DFT results

## amorphous Si3N4, surface groups: 4.3 NH2/nm² + 4.3 NH/nm², bis(cyclopentadienyl)ruthenium adsorbed on a full inhibitor layer of acetylacetone (enol) (bound by Hacac + NH2* → C5H7O2* + NH3; 3.4 per nm²), 1.16 nm² cell, gas at 10 Pa
transition-state theory on rev-vdW-DF2//r2SCAN+rVV10 results
remark: not checked against measurements; one patch of a glass that a learned potential made; the slab has a lower form; with estimated vibrations
log10 of the equilibrium fractional coverage by the intact molecule, ignoring reactions (250 °C): -7.9